Simulation summary

Q: What does HSE06 give for ordered Hf1.25Zr0.25Ti0.5N (P1)?
A: The mean density of states in a window of roughly ±0.4 eV centred on EF is 0.343 states/eV per atom.

Task: estimate the r²SCAN result for Mo at the Zr position (Mo_Zr) in AlAu2Zr3 (Fd-3m) (1-in-12 replacement).
Answer: substitutional energy 1.30 eV

Task: estimate the GGA-PBEsol result for a neutral Al interstitial in Al7P5As2 (R3m) (56-atom cell) (remark: doubtful: the moment doesn't fit the electron count, so bands are partly filled on this k-mesh).
Answer: total magnetic moment per cell 0.567 μB and maximum spin magnetic moment on a single atom 0.022 μB

Q: What does GGA-PBEsol give for Ti at the Mn position (Ti_Mn) in FeMnNi3Pt3 (P-4m2) (1-in-4 replacement)?
A: The substitutional energy is -1.98 eV.

Task: estimate the HSE06 result for CoGaMo4SSe7 (R3m).
Answer: maximum spin magnetic moment on a single atom 1.694 μB

Task: estimate the HSE06 result for a neutral N interstitial (N_i) in Al2InIr3 (P4/mmm) (supercell size: 24 atoms).
Answer: mean density of states in a window of roughly ±0.4 eV centred on EF 0.204 states/eV per atom

Q: What does MACE-MPA-0 (machine-learned potential) give for Au4Cu (I4/mmm) (remark: without LO-TO splitting)?
A: The ω_max(Γ) is 179 1/cm.

Task: estimate the HSE06 result for the ordered Ga0.2Al0.8P0.4Sb0.6(010) surface (Cm) (8.3 Å thick layer).
Answer: E_vac − E_CBM 4.00 eV

Task: estimate the r²SCAN result for a neutral As vacancy defect (Vac_As) in As2BaO8Ti (P-3) (relative to the pure elements, supercell of 36 atoms).
Answer: energy of formation 7.81 eV

Q: What does HSE06 give for the rutile O2V(110) surface (6.4 Å thick layer) (remark: doubtful: it includes the strain energy of another functional's geometry)?
A: The surface formation energy is -0.02 J/m^2.

Task: estimate the GGA-PBEsol result for P substituting for Ge (site 3 of 10) in Sn2Ge5 (Cm) (1 in 30) (remark: doubtful).
Answer: substitutional energy 0.12 eV

Task: estimate the MACE-MPA-0 (machine-learned potential) result for Ag substituting for Pd (site 3 of 3) in Y3Pd2Cu (P-3m1) (1 in 12).
Answer: substitutional energy 1.10 eV

Task: estimate the optPBE-vdW result for In3TiGa5Sb9 (P1) (close pair) (remark: doubtful: it includes the strain energy of another functional's geometry).
Answer: energy change ΔE on forming the pair from isolated defects 0.025 eV

Task: estimate the vdW-DF-cx result for MoNbS2Se2 (C2/m).
Answer: calculated band gap 0.00 eV

Task: estimate the GGA-PBEsol result for the N2TiV2W(010) surface (Imm2) (8.4 Å thick layer).
Answer: calculated band gap 0.00 eV

Task: estimate the HISS result for Au at the Pd position (Au_Pd) (next to 12 Pd) in CaPd7 (Fm-3m) (1-in-28 replacement).
Answer: mean density of states in a window of roughly ±0.4 eV centred on EF 0.703 states/eV per atom

Task: estimate the rev-vdW-DF2 result for Si substituting for Al (next to 8 Al, 1 Mo, 1 Ti and 2 W) in TiWMoAl9 (Fmm2) (1 in 27) (remark: doubtful: it includes the strain energy of another functional's geometry).
Answer: substitutional energy 0.63 eV

Task: estimate the PET-MAD-S 1.6 (machine-learned potential) result for MgBe7C4 (P-43m).
Answer: volume per atom 7.5 Å³ per atom

Q: What does HSE06 give for a neutral Ga-on-In antisite defect (Ga_In) (site 3 of 4) in ordered In4.5Ga0.5Sn (P4/mmm) (relative to the pure elements, supercell of 24 atoms) (remark: doubtful: it includes the strain energy of another functional's geometry)?
A: The energy of formation is 0.07 eV.

Task: estimate the r2SCAN+rVV10 result for Ir at the Pb position (Ir_Pb) (6-fold site) in minium (O4Pb3) (1-in-12 replacement).
Answer: substitutional energy 0.63 eV

Q: What does GGA-PBEsol give for the BaMnO6Pt(11-20) surface (P312) (10.2 Å thick layer)?
A: The maximum spin magnetic moment on a single atom is 2.023 μB.

Q: What does BEEF-vdW give for Au3Cu13 (Amm2)?
A: The mean density of states in a window of roughly ±0.4 eV centred on EF is 0.286 states/eV per atom.

Task: estimate the r²SCAN result for GaN4PZn2 (Pmn2_1).
Answer: ΘD (elastic) 658.5 K

Task: estimate the HSE06 result for the LiRhS2(10-10) surface (P-3m1) (12.4 Å thick layer).
Answer: calculated band gap 1.12 eV

Task: estimate the HSE06 result for AlGaGeO5 (Cmc2_1) (remark: doubtful: it includes the strain energy of another functional's geometry).
Answer: formation energy referenced to the Cmcm phases of Ga2GeO5 and Al2GeO5 5.29 meV per atom

Task: estimate the GGA-PBEsol result for the InMg2N(11-20) surface (R-3m) (8.0 Å thick layer).
Answer: calculated band gap 0.00 eV

Task: estimate the r2SCAN+D3(BJ)-ATM result for Sb substituting for C in Sc4C3 (I-43d) (1 in 12).
Answer: substitutional energy 2.60 eV

Task: estimate the LDA+U result for a neutral K vacancy defect (Vac_K) (4-fold site) in Fe2K6O5 (Cm) (supercell size: 26 atoms).
Answer: total magnetic moment per cell 1 μB and maximum spin magnetic moment on a single atom 3.672 μB

Task: estimate the GGA-PBEsol result for ordered Hg0.2Zn0.8S0.2Te0.8 (F222).
Answer: volume per atom 27.2 Å³ per atom

Task: estimate the PET-MAD-S 1.6 (machine-learned potential) result for a neutral Cu vacancy defect (Vac_Cu) in CuIn4Ir (P4/mmm) (relative to the pure elements, supercell of 24 atoms).
Answer: energy of formation 0.27 eV

Task: estimate the HISS result for a neutral In vacancy defect (Vac_In) in Fe4InTa (F-43m) (supercell size: 24 atoms).
Answer: mean density of states in a window of roughly ±0.4 eV centred on EF 0.403 states/eV per atom, electron spin polarization in an energy window around EF -38.27 %, total magnetic moment per cell 37.03 μB and maximum spin magnetic moment on a single atom 2.987 μB

Task: estimate the r²SCAN result for ordered Sn0.75Ge0.25Se (P4/mmm).
Answer: calculated band gap 0.00 eV